First-principles data

| Crystal | Symmetry | Theory | Remark | Formation energy referenced to the P21/c phases of MgAlPO$_{5}$ and MgInPO$_{5}$ [meV per atom] |
|---|---|---|---|---|
| Mg$_{2}$AlInP$_{2}$O$_{10}$ | P2$_{1}$, monoclinic | DFT-PBEsol | doubtful: the cell and its end members may not have kept one structure | 15.04 |